First-principles data

Calculations on Mg₃₁PoTe₂₄S₈ (Cm) with HSEsol yield a volume of 30.3 Å³ per atom.